First-principles data

Ni2ZnSi (No. 225), lattice parameters set to Ni2ZnGe values by PBEsol → elastic stiffness constant C44 65.41 GPa, highest spin magnetic moment among all atomic sites 0.000 μB, polycrystalline Poisson's ratio ν (Hill average) 0.383, longitudinal acoustic velocity (polycrystalline average) 5.214 km/s, polycrystalline transverse sound velocity 2.267 km/s, ΘD (elastic) 335.6 K